DFT results

Formula & Space group & Method & Result \\
\hline
Cs4Au4Hg & P-3m1 & DFT (PBE) & density 5.06 g/cm³; energy above competing phases 58 meV/atom; cohesive energy 1.94 eV/atom \\
BaPbWO$_5$ & C2/m & r2SCAN meta-GGA & volume 17.6 Å³/atom \\
Mg$_3$W$_2$B$_{10}$ & C2/m & DFT (PBE) & formation energy -0.26 eV/atom \\
Li$_2$MnF$_4$ & Fd$\bar{3}$m & DFT (PBE) & net magnetic moment 0.00 μB/atom \\
CsRb$_2$Bi & Fm$\bar{3}$m & r2SCAN+rVV10 & net magnetic moment 0.00 μB/atom \\
U$_3$TiSb$_5$ & P6$_3$/mcm & r2SCAN+rVV10 & largest atomic moment 2.49 μB; magnetisation 0.42 T; size of the spin polarisation at Fermi level 50 %; lead of parallel spins over the best other order 7 meV per magnetic atom \\
TlCuZrS$_3$ & Cmcm & HSE06 hybrid DFT & theoretical least direct gap 1.57 eV \\
Sr2MoO5 & C2/m & the learned potential PET-MAD, at its own relaxed structure and not DFT's & volume in a learned potential, at its own relaxed structure 17.15 Å³ per atom; formation energy in a learned potential, at its own relaxed structures -2.742 eV per atom; energy above rivals in a learned potential, at its own relaxed structures 88 meV per atom \\